DFT-LDA predicts that KIn3I4 in No. 65 has an E_form of -0.91 eV per atom. OFR2 predicts that Pb3P4 in No. 215 has an E_form of 0.31 eV per atom.